Q: What does HSE06 give for the (010) surface of InSb2Se (#2) (14.0 Å film)?
A: The conduction band minimum below the vacuum level is 3.79 eV.